{"formula": "ordered Mg0.4Zn0.6S", "sg": "Cm, No. 8", "case": "As_S (site 1 of 5), substituted fraction x = 1/15", "xc": "DFT-r2SCAN", "lattice constant a [Å]": 6.801, "lattice constant b [Å]": 3.851, "lattice constant c [Å]": 16.23, "mean distance from the doped site to its 4 nearest neighbours [Å]": 2.518, "change in volume per atom [%]": 1.280}
{"formula": "ordered Ga0.5Al0.5N", "sg": "Cm, No. 8", "xc": "DFT-PBE", "lattice constant a [Å]": 11.66, "lattice constant b [Å]": 3.172, "lattice constant c [Å]": 7.520}
{"formula": "Nb2WMoS8", "sg": "Pmm2, No. 25", "xc": "r2SCAN+rVV10", "lattice constant a [Å]": 3.257, "lattice constant b [Å]": 12.12, "lattice constant c [Å]": 5.649}
{"formula": "2H-MoSe2", "xc": "PBE+D3(BJ)", "lattice constant a [Å]": 3.279, "lattice constant c [Å]": 12.74, "lab value": "a = 3.288, c = 12.92 Å (2H)"}